Calculated properties

At the r2SCAN+D3(BJ) level, a sheet of LiTlCl4 in C2/m (1 ML) shows a theoretical minimum direct band gap of 2.823 eV. At the DFT-PBEsol level, the (001) surface plane of Hf3N4 (trihafnium tetranitride) in C2/m (16.2 Å thin film) shows a γ_surf of 1.4 J m-2.